Computed values

| Formula | Case | Method | Remark | Result |
|---|---|---|---|---|
| bilayer of α-In2Se3 (fourfold side down) with its upper layer shifted 5/6 of the cell's long diagonal from AbBcA AbBcA stacking | sites lettered from the bottom, anions in capitals, AbBcA BcCaB is at 1/3 | r2SCAN+rVV10 | not checked against measurements; rough, as the gap is nearly or fully closed; a layer's own planes slip at some shifts, so it may keep its form only by symmetry | energy relative to AbBcA BcCaB stacking 53.00 meV per unit cell; interlayer spacing between the facing atomic planes 3.350 Å; electrostatic potential step (vacuum above minus below) -2466.4 mV |
| bilayer of α-In2Se3-type In2S3 (fourfold side down) midway between AbBcA BcCaB and AbBcA CaAbC stacking | bottom-up stacking notation, uppercase anions | HSE06-D3(BJ) on r2SCAN+rVV10 geometries | not checked against measurements; a layer's own planes slip at some shifts, so it may keep its form only by symmetry; sensitive to the layer spacing, which this method didn't relax | energy relative to AbBcA BcCaB stacking 29.99 meV per unit cell |